{"formula": "unsupported (100) nanosheet comprising 3 cationic layers of t-HfO2 (P42/nmc)", "case": "bare slab, Miller indices for a 3.6 × 3.6 × 5.2 Å cell", "xc": "one-shot HSE06 on r²SCAN+rVV10 orbitals and geometries", "remark": "not checked against measurements", "energy of the uncleaved crystal above the bulk monoclinic phase (space group P21/c) [meV per cation]": 155.5}